Simulation summary

compound; case; functional; ε_HOMO [eV]; energy of the lowest unoccupied molecular orbital (which may be diffuse) [eV]; solvation energy ΔE_solv in implicit solvent [kJ/mol]; dipole moment [D]
uncharged aqueous species [VO(C4H4O6)(H2O)3]; "distorted octahedral, doublet, ligand bound by 1 alcohol O and 1 carboxyl O, protonated at alcohol O and carboxyl O; ligand, in any protonation state: L-tartrate"; ωB97M-V/SMD//B3LYP-D4 with no outer waters; -9.590; 0.470; -237.5; 18.28